We ran r2SCAN meta-GGA on Sr2HfTiO6 (space group P4/mmm) and found that its crystal density is 6.375 g/cm³, its average nearest-neighbor distance is 2.138 Å, its unit-cell parameter a is 4.027 Å, its c-axis length is 7.991 Å and its average distance from the Hf site to its 6 nearest neighbors is 2.034 Å. When ordered Ti0.5Hf0.5 (space group R-3m) is calculated with GGA-PBEsol, the crystal density is 9.761 g/cm³, the average nearest-neighbor distance is 2.993 Å, the unit-cell parameter a is 3.024 Å, the c-axis length is 14.58 Å and the smallest separation between any titanium atom and another atom is 2.993 Å. When WHfSe2Te2 (space group P-6m2) is calculated with rev-vdW-DF2 (remark: doubtful), the crystal density is 8.950 g/cm³, the average nearest-neighbor distance is 2.738 Å, the unit-cell parameter a is 3.417 Å, the c-axis length is 14.23 Å and the average distance from the Hf site to its 6 nearest neighbors is 2.907 Å. We ran r2SCAN meta-GGA on Mg3Si2GeSb6 (space group P31m) and found that its crystal density is 4.132 g/cm³, its average nearest-neighbor distance is 2.625 Å, its unit-cell parameter a is 7.638 Å, its c-axis length is 7.417 Å and its average distance from the Sb site to its first coordination shell is 2.737 Å.